{"formula": "Ta3TeI7", "sg": "P6_3mc, #186", "xc": "HISS+SOC", "calculated band gap [eV]": 1.37}
{"formula": "AsSe2", "sg": "C2/m", "case": "sheet, 1 layer", "xc": "optB88-vdW", "calculated band gap [eV]": 0.89}
{"formula": "BaIrGe(100)", "sg": "P4/nmm, #129", "case": "10.5 Å thin film", "xc": "HISS+SOC", "calculated band gap [eV]": 0.00}
{"formula": "Cd4SnS4Se(11-20)", "sg": "R3m, #160", "case": "3.9 Å thin film", "xc": "hybrid DFT (HSE06)", "calculated band gap [eV]": 2.98}
{"formula": "Mo2RhNi(110)", "sg": "Pmmm, #47", "case": "6.6 Å thin film", "xc": "HISS", "calculated band gap [eV]": 0.00}
{"formula": "HfZr3Pd4Ge4", "sg": "Cm, #8", "xc": "DFT (PBEsol)", "calculated band gap [eV]": 0.00}
{"formula": "Cs3VO2S2(100)", "sg": "Imm2, #44", "case": "6.5 Å thin film", "xc": "HISS", "calculated band gap [eV]": 3.94}
{"formula": "CaPt3Si", "sg": "I4mm", "case": "(100) surface, 8.0 Å film", "xc": "N12", "calculated band gap [eV]": 0.00}
{"formula": "Ca2Pd2Bi(100)", "sg": "P4/mbm, #127", "case": "3.9 Å thin film", "xc": "hybrid DFT (HSE06)", "calculated band gap [eV]": 0.00}
{"formula": "Sr2HfSe4", "sg": "P2_1/m, #11", "xc": "DFT-LDA", "calculated band gap [eV]": 1.99}
{"formula": "Pt6Ga8Si(0001)", "sg": "R-3, #148", "case": "10.5 Å thin film", "xc": "HSE12s", "calculated band gap [eV]": 0.00}
{"formula": "CsTlO2(11-20)", "sg": "R-3m, #166", "case": "7.1 Å thin film", "xc": "hybrid DFT (HSE06)", "calculated band gap [eV]": 2.98}
{"formula": "Ta2Re5", "sg": "C2/m, #12", "xc": "vdW-DF-cx", "calculated band gap [eV]": 0.00}
{"formula": "ZrGeO4", "sg": "I41/a", "xc": "DFT-LDA", "calculated band gap [eV]": 3.83}
{"formula": "Mg2YSc3Pd6", "sg": "I4mm, #107", "xc": "DFT (PBEsol)", "calculated band gap [eV]": 0.00}
{"formula": "MnCo3(100)", "sg": "I4/mmm, #139", "case": "8.6 Å thin film", "xc": "hybrid DFT (HSE06)", "calculated band gap [eV]": 0.00}
{"formula": "MgAg2GeSe4(100)", "sg": "I-4, #82", "case": "8.9 Å thin film", "xc": "hybrid DFT (HSE06)", "calculated band gap [eV]": 2.04}
{"formula": "PdIn", "case": "(001) thin film, ~10 Å thick, outermost In replaced by Al", "xc": "DFT (PBEsol)", "calculated band gap [eV]": 0.00}
{"formula": "PbSnSSe(010)", "sg": "Cm, #8", "case": "8.5 Å thin film", "xc": "HISS", "calculated band gap [eV]": 1.72}
{"formula": "TaNb2Mo2Si10", "sg": "Fmmm, #69", "xc": "DFT (r2SCAN)", "calculated band gap [eV]": 0.00}
{"formula": "MgCd5Te6(010)", "sg": "Cm, #8", "case": "6.9 Å thin film", "xc": "hybrid DFT (HSE06)", "calculated band gap [eV]": 2.44}
{"formula": "Sn2Se3Te", "sg": "Cc, #9", "xc": "HSE06+D3(BJ)", "calculated band gap [eV]": 0.00}
{"formula": "IrPdCuGa", "sg": "F-43m", "case": "(110) surface, 4.2 Å film", "xc": "HISS", "calculated band gap [eV]": 0.00}
{"formula": "Cs2LiCrBr6", "sg": "P-3m1, #164", "xc": "HSE12s", "calculated band gap [eV]": 3.14}